We ran r2SCAN on a free-standing [100] nanowire (d = 0.49 nm) of tetragonal NbP [I4_1md, No. 109] (4 atoms/cell, cell formula Nb2P2) (remark: not checked against measurements) and found that its excess energy with respect to bulk at 0 K is 1.785 eV per atom and its (E − E_bulk)/A at 0 K (A the nominal surface area) is 2.20 J/m^2. We ran a collision-limit estimate on PBE0-D3(BJ) on the gas-phase reaction SiCl2(OH)2 → SiCl(OH)2 + Cl (remark: not checked against measurements) and found that its upper-limit estimate of log10(k∞ / s⁻¹) at T = 200 °C is -34.2, its upper-limit estimate of log10(k∞ / s⁻¹) at T = 300 °C is -25.2 and its upper-limit estimate of log10(k∞ / s⁻¹) at T = 400 °C is -18.9. We ran rev-vdW-DF2 on CH3F adsorbed on N-terminated ε-TaN(10-11) (remark: this method missed its lab check) and found that its ΔE_ads (negative for stable adsorption) is -0.83 eV and its reaction energy to form it from the gases CH4, HF and H2 is 0.28 eV. We ran transition-state theory on HSE06-D3(BJ)//r2SCAN+rVV10 on the reaction N-H* + SiH4 → N-SiH3* + H2 on amorphous Si2N2O surface terminated with 1.7 NH2, 3.4 OH and 3.4 NH groups per nm² (cell footprint 1.18 nm², gas pressure set to 10 Pa) (remark: r2SCAN+rVV10 missed its lab check on sticking probabilities; its edge-sharing tetrahedra may be unusually reactive; one patch of a glass that a learned potential made; the slab has a lower form; with estimated vibrations) and found that its log10(net TOF / s⁻¹) at 150 °C, without competing reactions is -13.0, its log10(net TOF / s⁻¹) at 250 °C, without competing reactions is -10.4, its log10(net TOF / s⁻¹) at 350 °C, without competing reactions is -8.6 and its log10(net TOF / s⁻¹) at 450 °C, without competing reactions is -7.3. We ran RPBE on thorium at the coincidence-lattice interface of iridium (111) with the nitrogen-terminated (111) face of TiN (interfacial solute density of one atom per 1.02 nm², 16:13 surface cells in coincidence at 13.9°, TiN side strained by 0.8% and 0.8%) (remark: the same calculation in r2SCAN missed its lab check; an idealized interface, with no sites tried inside the TiN) and found that its change in ideal work of separation per segregant atom, Rice-Wang thermodynamic model, segregant on the Ir fracture surface (negative if embrittling) is -0.01 eV. We ran r2SCAN on polar orthorhombic (Pca21) Hf0.5Zr0.5O2 with Gd on 6.25% of the cation sites and compensating vacancies on 1.56% of the O sites ((111) film at +2% biaxial strain, one quasi-random Hf15Zr15Gd2O63 cell, single domain, axis 1 the long one and 3 along the polarization as counted from fluorite) (remark: not checked against measurements) and found that its C11 is 261 GPa, its C22 is 356 GPa, its C33 is 359 GPa, its C23 is 106 GPa, its C13 is 68 GPa and its C12 is 90 GPa. We ran PBE0-D3(BJ)//ωB97X-D3(BJ) on the gas-phase dissociative electron attachment e⁻ + TaO(OMe) → TaO + OCH3⁻ (remark: not checked against measurements) and found that its thermochemical reaction threshold ΔE(0 K) is 3.20 eV. We ran scalar-relativistic Hartree-Fock on the Ga–Cd pair (neutral atoms, isolated) (zero of energy at infinitely separated atoms, lowest electronic state obtained) (remark: not checked against measurements) and found that its potential energy of interaction with the atoms 2.2 Å apart is 1.569 eV, its potential energy of interaction with the atoms 2.4 Å apart is 0.753 eV and its potential energy of interaction with the atoms 2.6 Å apart is 0.363 eV. When the gas-phase dissociative electron attachment e⁻ + In(iPr)3 → In(iPr)2 + iPr⁻ is calculated with PBE0-D3(BJ)//ωB97X-D3(BJ) (remark: not checked against measurements), the thermochemical reaction threshold ΔE(0 K) is 2.45 eV. We ran HSE06 on Li/Si co-substituted wurtzite AlN with cation-site fractions of 2.08% Li and 4.17% Si (cell and ions relaxed to zero stress, single Al45Si2LiN48 SQS cell) (remark: the same calculation in r2SCAN+rVV10 missed its lab check) and found that its electromechanical coupling coefficient k_t² is 7.2 %. We ran RPBE + defect scattering theory on substitutional C (C_Si) in the off-centre configuration in tetragonal LaSi2 [I4_1/amd, No. 141] (remark: not checked against measurements; a host atom left its site as it relaxed) and found that its Δρ0,avg/c in the dilute limit is 22.0 μΩ cm per at.%. We ran optB88-vdW//rev-vdW-DF2 on MoOF adsorbed on the Mo(110) surface precovered with 7.1 × 10^14 N atoms/cm² (slab area 1.12 × 10⁻¹⁴ cm² per cell) (remark: the same calculation in rev-vdW-DF2 missed its lab check on clean surfaces; the layer rearranges into a higher form than its reference, and a lower one may exist) and found that its ΔE_ads (negative for stable adsorption) is -4.98 eV and its ΔE_ads relative to the clean surface (positive = weaker adsorption) is 0.56 eV. When CH2C(O)CHC(CH2)O* → CH2C(O)CHC(CH)O* + H* on Rh(111) precovered with 3.0 I/nm² (slab area 1.01 × 10⁻¹⁴ cm² per cell) is calculated with r2SCAN+rVV10//rev-vdW-DF2 (remark: the same calculation in rev-vdW-DF2 missed its lab check on clean surfaces' barriers; the slab's lower magnetic state isn't used), the Ea from the adsorbed reactant is 1.19 eV, the ETS − E(separately adsorbed products) is 0.69 eV and the difference in gas-referenced transition-state energy between the covered and clean surfaces (covered − clean) is 0.25 eV. When a C atom (in C7H9Ru; bonded to 3 C and Ru) of the adsorbed product of the step O-H* + Ru(EtCp)2 → O-Ru(EtCp)* + EtCpH on OH-terminated m-HfO2(-111) (terminal OH: 2.3 nm⁻², bridging OH: 2.3 nm⁻²) (areal coverage of 0.76 per square nanometer) is calculated with r2SCAN ΔSCF on r2SCAN+rVV10 geometries (remark: not checked against measurements; the product may have lower forms), the core-level C 1s binding-energy shift (relative to C bonded to 3 C and Ru in gaseous Ru(EtCp)2) is 0.24 eV, the initial-state part of the C 1s shift (relative to C bonded to 3 C and Ru in gaseous Ru(EtCp)2) is 1.13 eV and the final-state (screening) part of the C 1s shift (relative to C bonded to 3 C and Ru in gaseous Ru(EtCp)2) is -0.89 eV. When a surface W atom (bonded to 10 W, and to N of the adsorbate; 0.1 Å above the adsorbate-free surface's top heavy atom; one of 2 alike) beside reacted Hf(NMe2)4 (split into C8H23HfN4 (on W) and H (on W)) on uncovered (110) face of tungsten (areal coverage of 0.88 per square nanometer) is calculated with PBEsol ΔSCF on r2SCAN+rVV10 geometries (remark: its lab check passed, but had no case like this; other products may be lower), the W 4f7/2 core-level binding energy (CLBE, Fermi-level reference, aligned to one measured peak) is 31.18 eV and the W 4f7/2 binding energy shift relative to the substrate peak is -0.21 eV. We ran one-shot HSE06 on r2SCAN+rVV10 orbitals and geometries on an unsupported 5-cation-layer slab model of the (111) surface of cubic fluorite CeO2 (Fm-3m) (before adsorption) (remark: not checked against measurements) and found that its surface formation energy (mean of both faces) is 0.80 J/m^2 and its energy relative to the bulk cubic (fluorite, Fm-3m) phase is 255.6 meV per cation. We ran PBEsol on wurtzite GaN with B on 16.7% of the cation sites (stress-free, one quasi-random Ga40B8N48 cell, single domain) (remark: not checked against measurements) and found that its piezoelectric coefficient e31 is -0.43 C m⁻², its piezoelectric coefficient e15 is -0.24 C m⁻² and its effective piezoelectric stress coefficient e31,f of a clamped film is -0.34 C m⁻². When substitutional Al on the Sn site in rutile SnO2 [P4_2/mnm, No. 136] (charge 0, spin 1/2, about C2v symmetry, nucleus: Sn with 6 O at 2.06 to 2.11 Å, 4.8 Å from the atom with the most spin) is calculated with HSE06 (remark: the isotropic part lacks core polarization), the a_iso(¹¹⁹Sn) is 10.3 MHz and the ¹¹⁹Sn dipolar hyperfine coupling T (A∥ = a_iso + 2T) is 0.41 MHz. When a C atom (in C12H33HfN4; bonded to 2 H, N and C; C-N 1.48 Å, C-C 1.51 Å) of reacted Hf(NEtMe)4 (turned into C12H33HfN4 (with H from the slab, on O)) on α-quartz SiO2(0001) with a geminal silanol surface concentration of 9.7 × 10¹⁴ cm⁻² (areal coverage of 0.70 per square nanometer) is calculated with PBEsol ΔSCF on r2SCAN+rVV10 geometries (remark: not checked against measurements; other products may be lower), the C 1s chemical shift referenced to the carbon atom bonded to 2 H, N and C in the free tetrakis(ethylmethylamido)hafnium molecule is 0.66 eV. We ran PBEsol on interstitial Ni in diamond-cubic Ge [Fd-3m] (neutral) (remark: the host's gap nearly or wholly closes in this functional; rough, as an atom is too loosely held to be harmonic; sensitive to a small gap between the defect's levels) and found that its radial force constant kr between Ni and each of its 6 nearest Ge neighbours is 3.1 eV/Å². When Si-C bond breaking by acid hydrolysis (H3O⁺, aqueous) in the SiF3-CH3 cluster model of a low-dielectric-constant organosilicate (1 further explicit water, etchant at 1 mol/L, associative path) is calculated with ωB97M-V/C-PCM//B3LYP-D4 (remark: this method missed its lab check; with so few waters the separated reactants lie too high, so the etchant seems too reactive), the activation free energy at 25 °C (largest rise from the reactants or any earlier minimum) is 205.8 kJ mol⁻¹ and the log10 of the per-bond transition state theory rate in s⁻¹ at 25 °C in 1 M etchant is -23.3. We ran r2SCAN on the Σ17 (334)[1-10] symmetric tilt grain boundary in fcc Au (remark: a lower structure may exist; may depend on the cell's size) and found that its shortest Au–Au interatomic distance is 2.79 Å. We ran ωB97M-V/C-PCM//B3LYP-D4 with no outer waters on the aqueous equilibrium [PdCl(H2O)3]⁺ + Cl⁻ ⇌ [PdCl2(H2O)2] + H2O (remark: the same calculation in ωB97M-V/SMD missed its lab check) and found that its log₁₀ K_bind (25 °C) is 12.9. We ran PBEsol ΔSCF on r2SCAN+rVV10 geometries on a C atom (in C2H7AlN; bonded to 2 H, C and Al) of the adsorbed product of the step N-AlEt2* + NH3 → N-AlEt(NH2)* + C2H6 (earlier: AlEt3 monomer binds at N-H and loses Et as C2H6) on AlN(10-10) with coadsorbed NH2 and H, one on each first-layer Al and N atom, respectively (areal coverage of 1.08 per square nanometer) (remark: its lab check passed, but had no case like this; the product may have lower forms) and found that its C 1s core-electron binding energy (CEBE) from the adsorbate-free substrate's vacuum level on a scale anchored to one measured line is 287.92 eV.